| crystal | space group | functional | result | expt. |
|---|---|---|---|---|
| Rb2NaFeF6 | Fm-3m | r2SCAN+U | maximum sphere-projected spin moment 4.09 μB | - |
| BiMn<sub>4</sub>Pd<sub>15</sub> | No. 123 | r2SCAN meta-GGA | maximum sphere-projected spin moment 4.20 μB | - |
| AcCrPoO6 | P-31c | r2SCAN meta-GGA | maximum sphere-projected spin moment 2.16 μB | - |
| MnSb4S7 | C2/m | r2SCAN+rVV10 | maximum sphere-projected spin moment 4.26 μB | - |
| Na2NiAlF7 | Imma | r2SCAN+U | maximum sphere-projected spin moment 1.75 μB; avg. spin splitting (VBM − 1 eV to VBM) 0.008 eV; avg. spin splitting (CBM to CBM + 1 eV) 0.010 eV; energy of the lowest competing magnetic order relative to the lowest altermagnetic order 0.4 meV per magnetic atom | Na2NiAlF7 (phase not stated): ordered moment 1.1 μB (for Ni, 4.2 K, neutron diffraction) |
| Mn<sub>2</sub>NNiRh | No. 123 | r2SCAN meta-GGA | maximum sphere-projected spin moment 3.12 μB; energy of the lowest competing magnetic order relative to the lowest altermagnetic order -45 meV per magnetic atom | - |
| AsCaFe<sub>2</sub>P | No. 107 | r2SCAN meta-GGA | maximum sphere-projected spin moment 2.55 μB; energy of the lowest competing magnetic order relative to the lowest altermagnetic order -201 meV per magnetic atom | - |
| Ag<sub>4</sub>Cu<sub>3</sub>F<sub>10</sub> | No. 71 | r2SCAN+U | maximum sphere-projected spin moment 0.80 μB | - |
| Au<sub>3</sub>V<sub>2</sub> | No. 129 | r2SCAN meta-GGA | maximum sphere-projected spin moment 2.15 μB | - |
| Ce<sub>2</sub>Li<sub>3</sub>S<sub>6</sub>Zr | No. 12 | r2SCAN meta-GGA | maximum sphere-projected spin moment 0.99 μB | - |
| CrNbPd<sub>6</sub> | No. 123 | r2SCAN meta-GGA | maximum sphere-projected spin moment 3.57 μB | - |
| B<sub>3</sub>FeTa | No. 63 | r2SCAN meta-GGA | maximum sphere-projected spin moment 1.70 μB | - |
| Ca3CoNb2O9 | P21/c | r2SCAN+U | maximum sphere-projected spin moment 2.62 μB; avg. spin splitting (VBM − 1 eV to VBM) 0.009 eV; avg. spin splitting (CBM to CBM + 1 eV) 0.016 eV | - |
| La<sub>2</sub>MnN<sub>5</sub>Nb | No. 36 | r2SCAN meta-GGA | maximum sphere-projected spin moment 2.03 μB; avg. spin splitting (VBM − 1 eV to VBM) 0.006 eV; avg. spin splitting (CBM to CBM + 1 eV) 0.018 eV; energy of the lowest competing magnetic order relative to the lowest altermagnetic order 0.6 meV per magnetic atom | - |
| FePd<sub>3</sub>S<sub>6</sub>Tl<sub>2</sub> | No. 164 | r2SCAN meta-GGA | maximum sphere-projected spin moment 2.08 μB | - |
| La3NiFeS7 | P63 | r2SCAN meta-GGA | maximum sphere-projected spin moment 3.52 μB; avg. spin splitting (VBM − 1 eV to VBM) 0.023 eV; avg. spin splitting (CBM to CBM + 1 eV) 0.008 eV; energy of the lowest competing magnetic order relative to the lowest altermagnetic order 8.1 meV per magnetic atom | - |
| S<sub>2</sub>TiV | No. 51 | r2SCAN meta-GGA | maximum sphere-projected spin moment 2.18 μB; avg. spin splitting (VBM − 1 eV to VBM) 0.063 eV; avg. spin splitting (CBM to CBM + 1 eV) 0.079 eV; energy of the lowest competing magnetic order relative to the lowest altermagnetic order 13 meV per magnetic atom | - |
| MnO<sub>3</sub>Zn | No. 12 | r2SCAN+U | maximum sphere-projected spin moment 2.64 μB | - |
| FeMg<sub>14</sub>Zn | No. 38 | r2SCAN meta-GGA | maximum sphere-projected spin moment 3.11 μB | - |
| BaYFe2O5 | P4/mmm | r2SCAN+U | maximum sphere-projected spin moment 3.67 μB | - |
| K<sub>3</sub>S<sub>4</sub>U | No. 13 | r2SCAN+rVV10 | maximum sphere-projected spin moment 1.19 μB | - |
| B<sub>2</sub>CCe | No. 166 | r2SCAN meta-GGA | maximum sphere-projected spin moment 0.61 μB | - |
| Cl<sub>4</sub>MnNaTl | No. 11 | r2SCAN+U+rVV10 | maximum sphere-projected spin moment 4.29 μB | - |
| CoCuO<sub>4</sub>Tl<sub>2</sub> | No. 70 | r2SCAN+U+rVV10 | maximum sphere-projected spin moment 1.70 μB | - |